Computed values

At the ωB97M-V//ωB97X-D3(BJ) level, the gas-phase reaction W(NH$_2$)$_3$Cl$_2$ + NH$_3$ → W(NH$_2$)$_4$Cl + HCl (remark: this method missed its lab check on activation energies; the saddle lies below the separated products; strong spin-orbit coupling is left out) shows an activation enthalpy ΔH‡ at 298 K for the doublet pathway from isolated reactants of 27.4 kJ/mol. At the PW6B95-D3(BJ)//ωB97X-D3(BJ) level, the homogeneous gas-phase protolytic reaction between RhCl₃ and PH₃ producing Rh(PH₂)Cl₂ and HCl (remark: the same calculation in ωB97M-V missed its lab check on activation energies; a ground state's spin is unsure) shows an activation enthalpy ΔH‡ at 298 K for the triplet pathway from isolated reactants of -61.4 kJ/mol. According to CCSD(T)//ωB97X-D3(BJ), the gas-phase oxygen transfer IrCl(CO)2 + N2O → IrOCl(CO)2 + N2 (remark: the same calculation in ωB97M-V missed its lab check on activation energies; strong spin-orbit coupling is left out; a far lower saddle may exist; its basis overbinds saddles with such heavy atoms, so the barrier is probably too low) has an activation enthalpy ΔH‡ at 298 K for the triplet pathway from isolated reactants of 191.6 kJ/mol. According to PBE0-D3(BJ)//ωB97X-D3(BJ), the protonolysis of Si(CH$_3$)$_2$(N(CH$_3$)$_2$)(OCH$_3$) by CH$_3$OH in the gas phase, yielding Si(CH$_3$)(N(CH$_3$)$_2$)(OCH$_3$)$_2$ and CH$_4$ (remark: the same calculation in ωB97M-V missed its lab check on activation energies) has a 298 K activation enthalpy for the singlet channel measured from the separated-reactant asymptote of 160.5 kJ/mol. According to PW6B95-D3(BJ)//ωB97X-D3(BJ), the gas-phase reaction WCl$_4$F + HF → WCl$_3$F$_2$ + HCl (remark: the same calculation in ωB97M-V missed its lab check on activation energies; strong spin-orbit coupling is left out) has an activation enthalpy ΔH‡ at 298 K for the doublet pathway from isolated reactants of 1.3 kJ/mol. At the PBE0-D3(BJ)//ωB97X-D3(BJ) level, the gas-phase addition WO2Cl2 + SiH3N(CH3)2 → WO(N(CH3)2)(SiH3O)Cl2 (remark: not checked against measurements) shows a 298 K activation enthalpy for the singlet channel measured from the separated-reactant asymptote of -18.5 kJ/mol. At the r²SCAN-D4//ωB97X-D3(BJ) level, the gas-phase protolysis GeH3NH2 + NH3 → GeH2(NH2)2 + H2 (remark: the same calculation in ωB97M-V missed its lab check on activation energies) shows a 298 K activation enthalpy for the singlet channel measured from the separated-reactant asymptote of 162.0 kJ/mol. According to ωB97M-V//ωB97X-D3(BJ), the gas-phase reaction Al(C$_2$H$_5$)$_2$I + HI → Al(C$_2$H$_5$)I$_2$ + C$_2$H$_6$ (remark: this method missed its lab check on activation energies) has a 298 K activation enthalpy for the singlet channel measured from the separated-reactant asymptote of 9.9 kJ/mol. According to r²SCAN-D4//ωB97X-D3(BJ), the gas-phase abstraction Ir(EtCp)(CO)2 + Cl → Ir(cyclo[C(CH2CH2)CHCHCHCH])(CO)2 + HCl (remark: the same calculation in ωB97M-V missed its lab check on activation energies; the saddle lies below the separated products) has an activation enthalpy ΔH‡ at 298 K for the doublet pathway from isolated reactants of -46.4 kJ/mol. According to PW6B95-D3(BJ)//ωB97X-D3(BJ), the gas-phase protolysis Ir(CH2CHCHCH2)Cp + HCl → Ir(CH2CHCHCH2)Cl + CpH (remark: the same calculation in ωB97M-V missed its lab check on activation energies) has a 298 K activation enthalpy for the singlet channel measured from the separated-reactant asymptote of 116.1 kJ/mol. At the CCSD(T)//ωB97X-D3(BJ) level, the gas-phase reaction TiF$_4$ + CH$_3$CH$_2$OH → Ti(CH$_3$CH$_2$O)F$_3$ + HF (remark: the same calculation in ωB97M-V missed its lab check on activation energies; the saddle lies below the separated products; its basis overbinds saddles with such heavy atoms, so the barrier is probably too low) shows a 298 K activation enthalpy for the singlet channel measured from the separated-reactant asymptote of 6.0 kJ/mol. According to PW6B95-D3(BJ)//ωB97X-D3(BJ), the gas-phase abstraction by CF$_3$ from Al(CH$_3$CH(CH$_3$)O)(CH$_3$)$_2$, giving Al(CH$_3$CH(CH$_2$)O)(CH$_3$)$_2$ + CHF$_3$ (remark: the same calculation in ωB97M-V missed its lab check on activation energies) has an activation enthalpy ΔH‡ at 298 K for the doublet pathway from isolated reactants of 21.8 kJ/mol. At the PBE0-D3(BJ)//ωB97X-D3(BJ) level, the gas-phase protolysis Nb((CH3)3CN)(N(CH3)2)3 + CH3OH → Nb((CH3)3CN)(N(CH3)2)2(CH3O) + HN(CH3)2 (remark: the same calculation in ωB97M-V missed its lab check on activation energies) shows a 298 K activation enthalpy for the singlet channel measured from the separated-reactant asymptote of -27.3 kJ/mol. At the ωB97M-V//ωB97X-D3(BJ) level, the bimolecular gas-phase exchange MoO(CH$_3$)$_3$Cl + Al(CH$_3$)$_3$ → MoO(CH$_3$)$_4$ + Al(CH$_3$)$_2$Cl (remark: not checked against measurements; the saddle lies below the separated products; a lower saddle may exist) shows a 298 K activation enthalpy for the singlet channel measured from the separated-reactant asymptote of -26.4 kJ/mol. According to r²SCAN-D4//ωB97X-D3(BJ), the bimolecular gas-phase exchange SiH$_2$ICH$_2$CH$_3$ + Zn(C$_2$H$_5$)$_2$ → SiH$_2$(CH$_2$CH$_3$)$_2$ + Zn(C$_2$H$_5$)I (remark: not checked against measurements) has a 298 K activation enthalpy for the singlet channel measured from the separated-reactant asymptote of 68.3 kJ/mol. At the PBE0-D3(BJ)//ωB97X-D3(BJ) level, the gas-phase protolysis InCp + CH3CH2OH → In(CH3CH2O) + CpH (remark: the same calculation in ωB97M-V missed its lab check on activation energies; the saddle lies below the separated products) shows a 298 K activation enthalpy for the singlet channel measured from the separated-reactant asymptote of 48.3 kJ/mol. At the ωB97M-V//ωB97X-D3(BJ) level, the gas-phase oxidative addition Pt(CH2CHCH2)2 + H2O → PtH(CH2CHCH2)2(OH) (remark: this method missed its lab check on activation energies; part of the path wasn't followed, so the barrier may be higher) shows a 298 K activation enthalpy for the singlet channel measured from the separated-reactant asymptote of 200.9 kJ/mol. According to PW6B95-D3(BJ)//ωB97X-D3(BJ), the gas-phase abstraction Cu(hfac)(cod) + H → Cu(cyclo[CH2CH2CHCHCH2CHCHCH])(hfac) + H2 (cod: 1,5-cyclooctadiene, hfac: hexafluoroacetylacetonate) (remark: the same calculation in ωB97M-V missed its lab check on activation energies) has an activation enthalpy ΔH‡ at 298 K for the doublet pathway from isolated reactants of 7.1 kJ/mol. At the ωB97M-V//ωB97X-D3(BJ) level, the gas-phase protolysis W(CH3)6 + HCl → W(CH3)5Cl + CH4 (remark: this method missed its lab check on activation energies) shows a 298 K activation enthalpy for the singlet channel measured from the separated-reactant asymptote of 29.5 kJ/mol. At the r²SCAN-D4//ωB97X-D3(BJ) level, the gas-phase reaction Pt(CH$_3$)$_2$(CO)$_2$ + HCOOH → Pt(HCOO)(CH$_3$)(CO)$_2$ + CH$_4$ (remark: the same calculation in ωB97M-V missed its lab check on activation energies) shows a 298 K activation enthalpy for the singlet channel measured from the separated-reactant asymptote of 90.6 kJ/mol. At the r²SCAN-D4//ωB97X-D3(BJ) level, the gas-phase oxidative addition Ir(hfac)(CO)$_2$ + HI → IrH(hfac)I(CO)$_2$ (hfac: hexafluoroacetylacetonate) (remark: the same calculation in ωB97M-V missed its lab check on activation energies) shows a 298 K activation enthalpy for the singlet channel measured from the separated-reactant asymptote of 9.3 kJ/mol. According to r²SCAN-D4//ωB97X-D3(BJ), the gas-phase reaction Mo(NH$_2$)$_2$F$_4$ + NH$_3$ → Mo(NH$_2$)$_3$F$_3$ + HF (remark: the same calculation in ωB97M-V missed its lab check on activation energies) has a 298 K activation enthalpy for the singlet channel measured from the separated-reactant asymptote of 44.7 kJ/mol. At the PW6B95-D3(BJ)//ωB97X-D3(BJ) level, the gas-phase insertion Ni(tmeda)Cl2 + SiF2 → Ni(SiClF2)(tmeda)Cl (tmeda: tetramethylethylenediamine) (remark: the same calculation in ωB97M-V missed its lab check on activation energies; spin-contaminated) shows a 298 K activation enthalpy for the singlet channel measured from the separated-reactant asymptote of 9.7 kJ/mol. At the PW6B95-D3(BJ)//ωB97X-D3(BJ) level, the oxygen-transfer redox reaction IrCl₃(g) + N₂O(g) → IrOCl₃(g) + N₂(g) (remark: the same calculation in ωB97M-V missed its lab check on activation energies; strong spin-orbit coupling is left out; a far lower saddle may exist) shows an activation enthalpy ΔH‡ at 298 K for the triplet pathway from isolated reactants of 52.0 kJ/mol. At the r²SCAN-D4//ωB97X-D3(BJ) level, the gas-phase protolysis YCp3 + HCOOH → Y(HCOO)Cp2 + CpH (remark: the same calculation in ωB97M-V missed its lab check on activation energies) shows a 298 K activation enthalpy for the singlet channel measured from the separated-reactant asymptote of -49.9 kJ/mol. According to r²SCAN-D4//ωB97X-D3(BJ), the vapor-phase conversion of WBr₅ to W((CH₃)₃CNH)Br₄ by protonolysis with (CH₃)₃CNH₂ (byproduct HBr) (remark: the same calculation in ωB97M-V missed its lab check on activation energies; strong spin-orbit coupling is left out) has an activation enthalpy ΔH‡ at 298 K for the doublet pathway from isolated reactants of 16.2 kJ/mol. At the r²SCAN-D4//ωB97X-D3(BJ) level, the gas-phase reaction NbF$_4$I + HI → NbF$_3$I$_2$ + HF (remark: the same calculation in ωB97M-V missed its lab check on activation energies; the saddle lies below the separated products) shows a 298 K activation enthalpy for the singlet channel measured from the separated-reactant asymptote of 26.6 kJ/mol. According to r²SCAN-D4//ωB97X-D3(BJ), the gas-phase reaction InCl$_3$ + CH$_3$SH → In(CH$_3$S)Cl$_2$ + HCl (remark: the same calculation in ωB97M-V missed its lab check on activation energies; the saddle lies below the separated products) has a 298 K activation enthalpy for the singlet channel measured from the separated-reactant asymptote of -25.2 kJ/mol. According to CCSD(T)//ωB97X-D3(BJ), the gas-phase reaction Sn(CH$_3$)$_4$ + HI → Sn(CH$_3$)$_3$I + CH$_4$ (remark: the same calculation in ωB97M-V missed its lab check on activation energies; its basis overbinds saddles with such heavy atoms, so the barrier is probably too low) has a 298 K activation enthalpy for the singlet channel measured from the separated-reactant asymptote of 81.1 kJ/mol. At the PW6B95-D3(BJ)//ωB97X-D3(BJ) level, the gas-phase reaction SnCl$_2$ + HI → SnClI + HCl (remark: the same calculation in ωB97M-V missed its lab check on activation energies; the saddle lies below the separated products) shows a 298 K activation enthalpy for the singlet channel measured from the separated-reactant asymptote of -16.0 kJ/mol. According to r²SCAN-D4//ωB97X-D3(BJ), the gas-phase conversion of VOCl$_3$ to VO(SiCl$_3$)Cl$_2$ via silylation by Si$_2$Cl$_6$ with release of SiCl$_4$ (remark: not checked against measurements) has a 298 K activation enthalpy for the singlet channel measured from the separated-reactant asymptote of 226.8 kJ/mol. According to PBE0-D3(BJ)//ωB97X-D3(BJ), the abstraction reaction WOF$_4$ + SiCl$_3$ → WOF$_3$ + SiCl$_3$F in the gas phase (remark: the same calculation in ωB97M-V missed its lab check on activation energies; strong spin-orbit coupling is left out) has an activation enthalpy ΔH‡ at 298 K for the doublet pathway from isolated reactants of 23.0 kJ/mol.